Task: estimate the LAK result for AuCu3-type LuPt3 (at the r2SCAN equilibrium geometry).
Answer: ballistic conductance per area (across the (001) plane) 0.701 ×10¹⁵ S/m², ballistic conductance per area (across the (110) plane) 0.717 ×10¹⁵ S/m² and ballistic conductance per area (across the (111) plane) 0.748 ×10¹⁵ S/m²

Task: estimate the r2SCAN+rVV10 result for a ferroelectric Pca2_1 Hf0.5Zr0.5O2(001) film sandwiched between Mo(110) electrodes under short-circuit conditions (8 cation planes thick, ordered alloy, at +1% biaxial strain, bcc Mo strained to fit the film, abrupt single-domain model, polarization counted from cubic fluorite, at the interface that the polarization points toward) (remark: not checked against measurements; the film reconstructed here).
Answer: distance from the film's outermost cations to the electrode's first plane 2.55 Å, buckling of the electrode's first plane 0.40 Å, Bader charge of the nearer half of the electrode 0.64 e/nm², mean Bader charge of the film's outermost O -1.29 e and greatest height of the film's O beyond its outermost cations 0.94 Å